Simulation summary

LiVS2 [P63/mmc] / an independent-particle absorption spectrum (r2SCAN+rVV10, shifted to HSE06's gap) / photovoltaic efficiency limit for an absorber thickness of 30 nm 23.3 % / calculated absorption onset offset E_onset − Eg 0.02 eV / birefringence Δn at 589 nm 0.716 / refractive index n (λ = 589 nm) 3.32
patronite VS4 [C2/c] / an independent-particle absorption spectrum (r2SCAN+rVV10, shifted to HSE06's gap) / photovoltaic efficiency limit for an absorber thickness of 30 nm 2.1 % / calculated absorption onset offset E_onset − Eg 0.27 eV / birefringence Δn at 589 nm 0.366 / refractive index n (λ = 589 nm) 2.72